[rev-vdW-DF2//r2SCAN+rVV10] aniline adsorbed on α-quartz SiO2(10-10) with 7.6 vicinal silanols per nm², coverage 0.76 × 10¹⁴ cm⁻², molecular state (remark: the same calculation in r2SCAN+rVV10 missed its lab check): ΔE_ads (negative means binding) = -0.73 eV
[ωB97X-D3(BJ)] transition state of the gas-phase protolysis InCp + HI → InI + CpH, singlet reaction channel: d(In–C) of the breaking bond = 2.84 angstrom, Mayer bond order (MBO) of the In–C bond being broken = 0.84, d(H–I) of the breaking bond = 1.79 angstrom, Mayer bond order (MBO) of the H–I bond being broken = 0.64, distance between the In and I atoms of the bond being made = 3.27 angstrom, forming-bond In-I Mayer BO = 0.26
[BEEF-vdW on rescaled rev-vdW-DF2 geometries] one substitutional zinc atom on the titanium sublattice 2.8 Å beneath the Si/Ti-terminated (131) facet of TiSi2 in the C54 structure, a < b < c setting (remark: the same calculation in rev-vdW-DF2 missed its lab check on pure metals): substitution energy of Zn for Ti relative to bulk Zn and bulk Ti = 3.38 eV, energy of segregation from the corresponding site 4.6 Å deep to this site (negative if favorable) = 0.23 eV
[LAK with a full core hole on r2SCAN geometries] a-In-Zn-O (cation ratio In:Zn = 1:1), O atom (of a hydroxyl; neighbours Zn at 2.06 Å (which has 5 O), Zn at 2.14 Å (6 O), In at 2.18 Å (6 O); H at 0.972 Å; 0.97 Å from the defect) at interstitial H (charge +1; as a hydroxyl; nearest metals Zn at 2.5 Å, Zn at 2.5 Å, Zn at 2.5 Å, In at 2.7 Å and In at 2.8 Å) (remark: such values missed their lab check; a learned potential made the glass; includes a lasting rearrangement of the glass): O K-edge XAS onset shift vs. the same atom in the defect-free structure = 1.64 eV, change in oxygen K-edge X-ray absorption centroid energy from that of the same atom without the defect = 0.88 eV
[r2SCAN meta-GGA] Si vacancy with added 2 H near the interface of pseudomorphic Si0.5Ge0.5 on Si(001), distance from interface 1 into the Si: 3.4 Å (remark: one site in one model; the same calculation in HSE06 missed its lab check): ε(0/-1) − E_VBM, Si0.5Ge0.5 = 0.17 eV
[GGA-PBEsol] OH/H-terminated AlN(10-10) (one OH on each surface Al, one H on each surface N), band of the O-H stretch of weakly hydrogen-bonded OH bonded to Al (3 modes per cell) at the reacting site before the step O-H* + SiMe3(NMe2) → O-SiMe3* + HNMe2, cell area 0.9 nm²: mean bond length ⟨r⟩ of the stretching bonds = 0.977 angstrom
[rev-vdW-DF2 + harmonic transition-state theory] out-diffusion of H at Si-terminated MnP-structured RhSi(011), axes b < a < c, the most weakly bound atom of an adsorbed layer of 10.1 H atoms/nm² (8 per cell), with the others left on the surface, from its most stable site 2.15 to 4.3 Å deep to that up to 2.15 Å deep, no tunneling (remark: not checked against measurements): log₁₀[k(200 °C)/s⁻¹] = 9.5, log₁₀[k(300 °C)/s⁻¹] = 10.2, log₁₀[k(400 °C)/s⁻¹] = 10.6
[RPBE//rev-vdW-DF2] the reaction SiF2I2* → SiF2I* + I* on Co/Si-terminated CoSi2(110) (remark: the reactant is unbound in this method, so this means little): energy barrier for the surface reaction from the adsorbed initial state = 0.23 eV
[r2SCAN on HSE06 geometries] zinc-blende SiGe (F-43m), Co on Si's site, an ordered alloy, charge 0, spin 1/2, about C3v symmetry, nucleus: Ge with 3 Si at 2.39 to 2.41 Å and 1 Co at 2.40 Å, 2.4 Å from the atom with the most spin, mean of 3 alike (remark: may be spin-contaminated): integrated spin magnetization in the atom's Voronoi volume = -0.089 electrons
[RPBE at r2SCAN's lattice] Hf1 O4 Zr1 (Pc), nearest-neighbor Y_Hf–N_O pair, polar orthorhombic phase, Hf and Zr in alternate (001) planes, charge 0, at a 3-fold site of O, C1 symmetry, local vibrational mode: the only one, an asymmetric O-N-Zr stretch (remark: its lab check passed, but had no case like this; may lie within the host's longitudinal optical band): harmonic frequency = 806 1/cm
[r2SCAN on HSE06 geometries] cubic Y2O3, Fe_Y, charge +2, spin 3/2, on the Y site with 6 O at a mean 2.28 Å, about S6 symmetry, nucleus: Y with 6 O at 2.21 to 2.42 Å, 3.47 Å from the atom with the most spin, mean of 6 alike: integrated spin magnetization in the atom's Voronoi volume = 0.004 electrons
[r2SCAN ΔSCF on r2SCAN+rVV10 geometries] pristine ruthenium (0001) substrate, C atom (bonded to H, 2 C and Ru; one of 5 alike) of intact adsorbed Ru(EtCp)2, coverage = 0.99/nm2 (remark: not checked against measurements; at best metastable, as a reacted form is lower; the hole is probably overscreened in this small cell; a charge-transfer final state, so the main line may lie higher): core-level C 1s binding-energy shift (relative to C bonded to H, 2 C and Ru in gaseous Ru(EtCp)2, a mean over 5 such atoms, after adding the adsorbate-free surface's work function) = 0.52 eV, final-state (screening) part of the C 1s shift (relative to C bonded to H, 2 C and Ru in gaseous Ru(EtCp)2, a mean over 5 such atoms, after adding the adsorbate-free surface's work function) = -1.58 eV
[HSE06+rVV10 on r2SCAN+rVV10 geometries] one Sc atom on free-standing monolayer 1T-PtSe2 with two Se vacancies, one in each face and as close as they can be (remark: not checked against measurements; may not be converged; a trap on the path costs more to leave; leaving the opening costs more): penetration barrier through the sheet from the landing site = 0.31 eV
[r2SCAN meta-GGA] non-crystalline In–Ga–Zn oxide with [In]:[Ga]:[Zn] = 1:3:6, Zn atom (with a share of the trapped electrons; neighbours O at 2.01, 2.16 and 2.20 Å; nearest metal Zn at 2.39 Å; 2.74 Å from the defect) at interstitial H (charge -1; as a hydroxyl; nearest metals Zn at 2.3 Å, Zn at 2.5 Å, Ga at 2.6 Å, Ga at 2.6 Å and Zn at 2.7 Å) (remark: a learned potential made the glass; it may ionize in a larger cell; metals trap two of the electrons, and in HSE06 such forms are almost never as stable as charge +1): defect-induced increase in the s-electron population of the atom's sphere = 0.13
[ωB97M-V/SMD//B3LYP-D4] cleavage of the Zr–O bond by aqueous HF2⁻ in the Zr(OH)3-OZr(OH)3 cluster model of ZrO2, 6 added explicit waters, c(etchant) = 1 mol/L, via initial addition of the new group to the metal (remark: this method missed its lab check; includes the metal's uptake of water; the metal may hold too few waters; forms with a further bridge, which can be much lower, were left out): electronic energy change on forming the reactant complex from the isolated reactants = -187.9 kJ mol⁻¹, electronic energy of the first saddle point (Zr–F bond formation) measured from the separated reactants = -168.6 kJ mol⁻¹, ΔE_elec(separated reactants → IM1, bond unbroken, new metal-bound group other than H2O) = -219.9 kJ mol⁻¹, electronic energy of TS2 (Zr–F bond formation) relative to separated reactants = -184.4 kJ mol⁻¹, electronic energy of the second intermediate (bond intact, new non-water ligand on the metal) relative to separated reactants = -244.4 kJ mol⁻¹, electronic energy of the third transition state relative to the separated reactants (Zr-O forms and Zr-O breaks) = -186.2 kJ/mol
[r2SCAN+rVV10] amorphous InGaZnO4 with 6.9 OH per nm², band of the C-C stretch of CH3 bonded to C (mixed with the rock of CH3 bonded to C; the higher in wavenumber of 2 such; one mode per cell) at the reacting site after the step O-AlMe(OiPr)* + H2O → O-Al(OH)(OiPr)* + CH4 (earlier: AlMe2(OiPr) monomer binds at O-H and loses Me as CH4), 1.2 nm² cell (remark: not checked against measurements; one small patch, and a learned potential made the glass; the product may have lower forms): per-cell infrared absorption intensity for light polarized normal to the surface = 1.6 km/mol
[HISS] V_O + N near the Al2O3/Al0.25Ga0.75N(0001) interface, interface 1 between Al0.25Ga0.75N (Ga face, (0001)) and amorphous Al2O3, 0.8 Å into the Al2O3 (remark: one site in one model; shallow levels aren't counted): energetically favoured charge state with EF at the top of the Al0.25Ga0.75N valence band = 3 e, stable defect charge state at EF = EC of Al0.25Ga0.75N = -1 e
[optB88-vdW//rev-vdW-DF2] HF adsorbed on Al/Ir-terminated IrAl(110) precovered with 11.7 F per nm², 1.02 nm² cell (remark: the same calculation in rev-vdW-DF2 missed its lab check on clean surfaces; the surface itself rearranges; the layer rearranges into a lower form than its reference; may include a further rebuilding of the surface): binding energy to the surface (negative if bound) = -0.67 eV, coverage-induced change in adsorption energy from the clean surface (positive if weaker) = -0.38 eV
[rev-vdW-DF2] Al/Cu-terminated η2-CuAl(001) (axes b < c < a) with adsorbed cyclo[CHCHCHCHCHCHCHCH] (remark: this method missed its lab check on binding energies): harmonic Gibbs free energy of adsorption at 10 Pa and 200 °C = -1.13 eV, harmonic Gibbs free energy of adsorption at 10 Pa and 300 °C = -0.86 eV, harmonic Gibbs free energy of adsorption at 10 Pa and 400 °C = -0.58 eV
[DD-r2SCAN] monoclinic Ga2O3, nearest-neighbor H_i–Zn_Ga pair, Ga site type: 4 × O at mean 1.84 Å, spin polarization 1 μB at q = +1 and 0 μB at q = 0 (remark: the host also self-traps holes; such values missed their lab check): vertical photoluminescence energy for hole capture at charge 0 = 0.23 eV, E_abs for hole photoemission to the valence band from q = +1 (vertical) = 2.85 eV
[RPBE on r2SCAN+rVV10 geometries] shorted capacitor of polar (Pca21) Hf0.5Zr0.5O2 (001) on Ti-ended TiN(111) and under Nb-ended NbN(111), 8 cation planes thick, ordered alloy, rock-salt TiN and rock-salt NbN strained to fit the film, abrupt single-domain model, polarization counted from cubic fluorite (remark: not checked against measurements; an electrode reconstructed; a band edge may be pinned at the Fermi level; electrons in the film probably pin an interface's barrier): change in mean electron barrier of both interfaces on polarization reversal (Pup − P_down) = -0.08 eV
[r2SCAN+rVV10 on rev-vdW-DF2 geometries] pristine (111) facet of Al, ordered monolayer of the sulfonic acid C10H5F17O3S (R-SO3H → RSO3* + ½ H2, R = 1H,1H,2H,2H-perfluorodecyl), 2.42 molecules per square nanometre, with 1 in the computational cell (remark: not checked against measurements): substrate workfunction (WF) before SAM deposition = 4.18 eV
[optB88-vdW//rev-vdW-DF2] reaction ZrCpCl* → ZrCl* + (Cp)* on Al-terminated D023-ZrAl3(110) (remark: the same calculation in rev-vdW-DF2 missed its lab check; a much lower path may exist; DFT didn't follow the whole path): energy barrier for the surface reaction from the adsorbed initial state = 1.68 eV
[r2SCAN+rVV10//rev-vdW-DF2] reaction Pt(Cp)* + O* → Pt(cyclo[CCHCHCHCH])* + OH* on Pt(111) (remark: this method puts whole depositions too far uphill; an adsorbate's ring lies on the surface, and has nearly left its metal): ΔE_rxn (species adsorbed separately) = 0.10 eV